r²SCAN+rVV10 gives Bi3La4Te (space group R-3m) a ρ_calc of 7.62 g/cm^3, an E_hull (compound itself excluded from the hull) of 10 meV per atom, an E_coh of 4.84 eV atom⁻¹ and a Fermi-level density of states of 0.31 per eV per atom.
LDA predicts that CuPt2Sn (space group I4/mmm) has a mean atomic volume of 14.9 Å³ per atom.
RPBE predicts that the (111) surface of L12 Pd3Au (space group Pm-3m) has a RPBE adsorption energy of CO of -1.63 eV, a RPBE adsorption energy of COOH of -0.42 eV and a difference in adsorption energies ΔΔE_ads(CO − COOH) at the RPBE level of -1.21 eV.
band alignment (HSE06, as a correction to r²SCAN+rVV10) gives a (110)-oriented surface of ordered ZnTe0.25Se0.75 (space group I-42m) (against: ZnSe) a HSE06 conduction band offset relative to ZnSe of 0.01 eV, a hole barrier height Φ_h from ZnSe (HSE06) of -0.19 eV and a lower of the HSE06 electron and hole injection barriers from ZnSe of -0.19 eV.